Calculated properties

monoclinic BaW₂TeO₉ (P2₁) by r2SCAN shifted to the HSE06 gap → refractive index extrapolated to infinite wavelength 2.10, ε∞ 4.41, n at 589 nm 2.16, long-wavelength refractive-index anisotropy 0.077, birefringence at 589 nm 0.089, Abbe's number 27
triclinic C₁₂H₁₂ClFN₂O₃ (P-1) by r2SCAN+rVV10 → ΔHf -0.28 eV/atom
trigonal Ti₄Pt₂Cu₃ (P-3m1) by r²SCAN → Bader volume averaged over Ti sites 10.3 Å3, Bader volume averaged over Pt sites 24.3 Å3, Bader volume averaged over Cu sites 14.9 Å3
trigonal Rb₃Ag₂CrF₉ (P-3m1) by r2SCAN+U → Drude plasma energy ħΩ_p 0.57 eV, √⟨v_F²⟩ 1.03 ×10⁵ m/s, bulk resistivity × electron mean free path 180 ×10⁻¹⁶ Ω m², minimum plasma energy ħω_p 0.36 eV, maximum Drude plasma frequency 0.66 eV, resistivity scaling figure of merit ρλ for the best axis 148 ×10⁻¹⁶ Ω m²